ErNi9Al2 (No. 123) by GGA-PBE → cell length a 3.683 Å, c lattice constant 10.71 Å
Co2MnFe3O8 (No. 166) by PBE+U → cell length a 6.017 Å, c lattice constant 14.81 Å
ordered Si2.5Ge0.5C2 (No. 160) by GGA-PBEsol → cell length a 3.053 Å, c lattice constant 44.50 Å, D_calc 3.622 g/cm³, mean nearest-neighbour distance 1.939 Å
β-SnTe by GGA-PBEsol → cell length a 6.290 Å, D_calc 6.573 g/cm³, mean nearest-neighbour distance 3.145 Å; vs measured: a = 6.33 Å (rock-salt, 300 K), density = 6.445 g/cm³ (single crystal, 300 K)